Computed values

When the etch step *GaBr2 + Br2(g) → *GaBr2-Br + Br (on 1 As), where Br is shared with In (Br2 splitting its Br-Br bond; once the site has reacted with 2 Br2) on In0.5Ga0.5As (110) surface, no adsorbates (in-plane supercell area: 1.46 nm2) is calculated with HSE06-D3(BJ)//r2SCAN+rVV10 (remark: not checked against measurements; the alloy is an ordered stand-in; the reference surface relaxed to a lower form), the adsorption energy before reaction (negative if bound) is -0.39 eV and the reaction energy (from the separated reactants to the product) is -2.49 eV.
When the etch step (*Ge)(*GeF)2GeF + MeOH(g) → (*Ge)(*GeF)2Ge(OCH3) + HF(g) (MeOH replacing F) on Ge(110) with one F on each top Ge atom (in-plane supercell area: 1.36 nm2) is calculated with HSE06-D3(BJ)//r2SCAN+rVV10 (remark: not checked against measurements), the adsorption energy before reaction (negative if bound) is -0.64 eV, the reaction energy (from the separated reactants to the separated products) is -0.09 eV, the reaction energy (from the separated reactants to the adsorbed products, before desorption) is -0.36 eV and the desorption energy of the gaseous product is 0.27 eV.
When the ligand transfer F* + AlCl(CH3)2 → CH3* + AlFCl(CH3), which hands CH3 to a top Sc atom (originally bonded to 5 F; already with 1 CH3 in place of as many F) on ScF3(100) slab at its fivefold-coordinated site (in-plane supercell area: 1.62 nm2) is calculated with rev-vdW-DF2//r2SCAN+rVV10 (remark: not checked against measurements), the adsorption energy before reaction (negative if bound) is -1.95 eV.
When the etch step (*Ge)2(*GeH)Si(OH) + HBr(g) → (*Ge)(*GeH)SiBr(OH) + *GeH (HBr breaking the Si-Ge back bond) on Si0.5Ge0.5(100) surface with OH on the Si atom and H on the Ge atom of every dimer, on alternating sides of the dimer row (site: Si, initial bonds: O 1.66 Å, Ge 2.39 Å, Ge 2.39 Å, Ge 2.46 Å, bond broken: 2.39 Å, cell area: 1.22 nm²) is calculated with RPBE//r2SCAN+rVV10 (remark: not checked against measurements; one random arrangement of the alloy), the adsorption energy before reaction (negative if bound) is -0.10 eV, the reaction energy (from the separated reactants to the product) is 0.38 eV and the reaction energy (from the separated reactants to the product, at the best site found) is 0.04 eV.
When the ligand transfer F* + Si(CH3)3(OCH3) → OCH3* + SiF(CH3)3, which hands OCH3 to a top Zn atom (originally bonded to 4 F and 1 O) on fluorinated ZnO(10-10) in the wurtzite structure, 11.9×10¹⁴ F/cm² (in-plane supercell area: 1.34 nm2) is calculated with r2SCAN+rVV10 (remark: not checked against measurements; the surface is metastable, as it has a lower form), the adsorption energy before reaction (negative if bound) is -1.04 eV, the reaction energy (from the separated reactants to the separated products) is -0.46 eV, the reaction energy (from the separated reactants to the adsorbed products, before desorption) is -1.15 eV, the desorption energy of the gaseous product is 0.69 eV and the reaction energy (from the separated reactants to the separated products, in the surface's lowest form found) is -0.58 eV.
When the reaction O-H* + SiH2Cl2 → O-SiH2Cl* + HCl (first ligand exchange) on hydroxylated anatase TiO2(001), with 4.7 terminal OH per nm² (1.28 nm² cell) is calculated with r2SCAN+rVV10 (remark: not checked against measurements; a more strongly bound state lies off this path), the adsorption energy before reaction (negative if bound) is -0.44 eV.
When the etch step *AlBr + HBr(g) → *AlBr-Br + H (on 1 O), where Br is shared with Al (HBr splitting its H-Br bond; once the site has reacted with 1 HBr) on bare α-Al2O3(1-102) (1.22 nm² cell) is calculated with rev-vdW-DF2//r2SCAN+rVV10 (remark: not checked against measurements), the adsorption energy before reaction (negative if bound) is -0.62 eV and the reaction energy (from the separated reactants to the product) is -0.50 eV.
We ran r2SCAN+rVV10 on the reaction MoOCl4 → MoOCl3* + Cl* (dissociative adsorption) on unpassivated Al(111) surface (1.10 nm² simulation cell) (remark: not checked against measurements) and found that its adsorption energy before reaction (negative if bound) is -3.34 eV and its reaction energy (from the separated reactants to the product) is -3.52 eV.
When the reaction O-H* + ZnEt2 → O-ZnEt* + C2H6 (first ligand exchange) on hydroxylated hexagonal-phase La2O3 (0001) (OH coverage = 10.0 nm⁻²) (1.20 nm² simulation cell) is calculated with rev-vdW-DF2//r2SCAN+rVV10 (remark: not checked against measurements), the adsorption energy before reaction (negative if bound) is -0.83 eV, the reaction energy (from the separated reactants to the separated products) is -1.41 eV, the reaction energy (from the separated reactants to the adsorbed products, before desorption) is -1.70 eV and the desorption energy of the gaseous product is 0.29 eV.
We ran HSE06-D3(BJ)//r2SCAN+rVV10 on the reaction O-Si(NMe2)3* + NH3 → O-Si(NH2)(NMe2)2* + HNMe2 (co-reactant's ligand exchange; following O-H* + Si(NMe2)4 → O-Si(NMe2)3* + HNMe2; the grafted Si is bonded to one O of the surface) on (101)-oriented alpha-cristobalite SiO2 with a silanol number of 4.9 OH/nm2 (all single silanols) (computational cell spanning 1.63 nm^2) (remark: not checked against measurements) and found that its adsorption energy before reaction (negative if bound) is -0.66 eV, its reaction energy (from the separated reactants to the separated products) is -0.07 eV, its reaction energy (from the separated reactants to the separated products, at the best site found) is -0.16 eV, its reaction energy (from the separated reactants to the adsorbed products, before desorption) is -0.63 eV and its desorption energy of the gaseous product is 0.56 eV.
We ran rev-vdW-DF2//r2SCAN+rVV10 on the reaction N-TaCl4* + H → N-TaCl3* + HCl (ligand's removal by a hydrogen atom; following N-H* + TaCl5 → N-TaCl4* + HCl; the grafted Ta is bonded to one N of the surface) on θ-TaN(0001), with a full layer of NH in the places of the next N (0.89 nm² cell) (remark: not checked against measurements; its electronic state is in doubt) and found that its adsorption energy before reaction (negative if bound) is -0.16 eV.
When the ligand transfer F* + Ga(NMe2)3 → NMe2* + GaF(NMe2)2, which hands NMe2 to a top Mg atom (originally bonded to 5 F) on (110) facet of MgF2 (in-plane supercell area: 1.58 nm2) is calculated with r2SCAN+rVV10 (remark: not checked against measurements), the adsorption energy before reaction (negative if bound) is -2.29 eV, the reaction energy (from the separated reactants to the separated products) is 1.76 eV, the reaction energy (from the separated reactants to the adsorbed products, before desorption) is -0.54 eV and the desorption energy of the gaseous product is 2.30 eV.
When the etch step Cl2(g) → 2 Cl (each on 1 Si) (Cl2 breaking its Cl-Cl bond) on adsorbate-free 4H-SiC(11-20) (in-plane supercell area: 1.07 nm2) is calculated with rev-vdW-DF2//r2SCAN+rVV10 (remark: not checked against measurements), the adsorption energy before reaction (negative if bound) is -0.71 eV.
We ran HSE06-D3(BJ)//r2SCAN+rVV10 with a ωB97M-V cluster correction on the etch step (*Si)(*SiH)2Si(CH3) + H2O(g) → (*Si)(*SiH)Si(CH3)(OH) + *SiH2 (H2O breaking the Si-Si chain bond) on H-terminated Si(110) (one H per surface Si atom) (lateral cell size: 1.25 nm²) (remark: not checked against measurements) and found that its adsorption energy before reaction (negative if bound) is -0.16 eV and its reaction energy (from the separated reactants to the product) is 0.59 eV.
We ran ωB97M-V//r2SCAN+rVV10 on the etch step CF4(g) → CF3 (on 1 O) + F (on 1 W) (CF4 breaking its C-F bond) on bare monoclinic WO3(001) (1.08 nm² cell) (remark: not checked against measurements) and found that its adsorption energy before reaction (negative if bound) is -0.37 eV and its reaction energy (from the separated reactants to the product) is -0.47 eV.
We ran rev-vdW-DF2//r2SCAN+rVV10 on the reaction Zr(NEtMe)4 → Zr(NEtMe)3* + NEtMe* (dissociative adsorption) on bare TiN(100) facet (1.16 nm² simulation cell) (remark: not checked against measurements) and found that its adsorption energy before reaction (negative if bound) is -2.48 eV, its reaction energy (from the separated reactants to the product) is -1.96 eV and its reaction energy (from the separated reactants to the product, at the best site found) is -2.31 eV.
We ran RPBE//r2SCAN+rVV10 on the ligand transfer F* + B(OCH3)3 → OCH3* + BF(OCH3)2, which hands OCH3 to a top Ga atom (originally bonded to 3 F and 2 O) on fluorinated (010)-oriented beta-phase Ga2O3, fluorine areal density 11.6×10¹⁴ cm⁻² (in-plane supercell area: 1.37 nm2) (remark: not checked against measurements; the surface is metastable, as it has a lower form) and found that its adsorption energy before reaction (negative if bound) is -0.14 eV, its reaction energy (from the separated reactants to the separated products) is 0.20 eV, its reaction energy (from the separated reactants to the adsorbed products, before desorption) is 1.15 eV, its desorption energy of the gaseous product is -0.94 eV and its reaction energy (from the separated reactants to the separated products, in the surface's lowest form found) is -0.20 eV.
When the reaction N-SiH2(NEt2)* + N2H4 → N-SiH2(NHNH2)* + HNEt2 (co-reactant's ligand exchange; following N-H* + SiH2(NEt2)2 → N-SiH2(NEt2)* + HNEt2; the grafted Si is bonded to one NH of the surface) on β-phase Si3N4(0001) at coverages of 6.0 NH2 nm⁻² and 6.0 NH nm⁻² (computational cell spanning 1.50 nm^2) is calculated with HSE06-D3(BJ)//r2SCAN+rVV10 with a ωB97M-V cluster correction (remark: not checked against measurements), the adsorption energy before reaction (negative if bound) is -0.42 eV, the reaction energy (from the separated reactants to the separated products) is 0.02 eV, the reaction energy (from the separated reactants to the adsorbed products, before desorption) is -0.31 eV and the desorption energy of the gaseous product is 0.33 eV.
When the reaction O-H* + Si2Cl6 → O-Si(SiCl3)Cl2* + HCl (first ligand exchange; SiCl3 = trichlorosilyl) on GaAs(110) surface with every top-layer Ga capped by one OH and every top-layer As capped by one H (1.35 nm² simulation cell) is calculated with ωB97M-V//r2SCAN+rVV10 (remark: not checked against measurements), the adsorption energy before reaction (negative if bound) is -0.97 eV, the reaction energy (from the separated reactants to the separated products) is -0.99 eV, the reaction energy (from the separated reactants to the adsorbed products, before desorption) is -1.18 eV and the desorption energy of the gaseous product is 0.19 eV.
We ran HSE06-D3(BJ)//r2SCAN+rVV10 on the ligand transfer Cl* + Hhfac → hfac* + HCl, which hands hfac to a top La atom (originally bonded to 8 Cl) on (10-10) facet of LaCl3 (in-plane supercell area: 1.96 nm2) (remark: not checked against measurements) and found that its adsorption energy before reaction (negative if bound) is -0.90 eV, its reaction energy (from the separated reactants to the separated products) is -0.13 eV, its reaction energy (from the separated reactants to the adsorbed products, before desorption) is -0.42 eV and its desorption energy of the gaseous product is 0.29 eV.
We ran rev-vdW-DF2//r2SCAN+rVV10 on the reaction As(CH3)3(g) → As(CH3)2* + CH3* (dissociative adsorption; As(CH3)2 goes to the As atom and CH3 to the In atom) at two bonded surface atoms (bare In and bare As) on clean InAs (110) (1.57 nm² simulation cell) (remark: not checked against measurements) and found that its adsorption energy before reaction (negative if bound) is -0.87 eV and its reaction energy (from the separated reactants to the product) is -0.67 eV.
We ran rev-vdW-DF2//r2SCAN+rVV10 on the ligand transfer F* + HCl → Cl* + HF, which hands Cl to a top Ca atom (originally bonded to 7 F) on (111) facet of CaF2 (in-plane supercell area: 1.52 nm2) (remark: not checked against measurements) and found that its adsorption energy before reaction (negative if bound) is -0.33 eV, its reaction energy (from the separated reactants to the separated products) is -0.11 eV, its reaction energy (from the separated reactants to the adsorbed products, before desorption) is -0.49 eV and its desorption energy of the gaseous product is 0.37 eV.
When the reaction H2S → SH* + H* (dissociative adsorption) on bare InP(110) (1.47 nm² cell) is calculated with HSE06-D3(BJ)//r2SCAN+rVV10 (remark: not checked against measurements), the adsorption energy before reaction (negative if bound) is -0.97 eV and the reaction energy (from the separated reactants to the product) is -1.25 eV.
We ran ωB97M-V//r2SCAN+rVV10 on the reaction O-H* + SnBr4 → O-SnBr3* + HBr (first ligand exchange) on hydroxylated cubic bixbyite In2O3(111) with 3.4 bridging OH groups per nm² (1.78 nm² simulation cell) (remark: not checked against measurements) and found that its adsorption energy before reaction (negative if bound) is -1.81 eV, its reaction energy (from the separated reactants to the separated products) is -0.04 eV, its reaction energy (from the separated reactants to the separated products, at the best site found) is -0.40 eV, its reaction energy (from the separated reactants to the adsorbed products, before desorption) is -0.44 eV and its desorption energy of the gaseous product is 0.40 eV.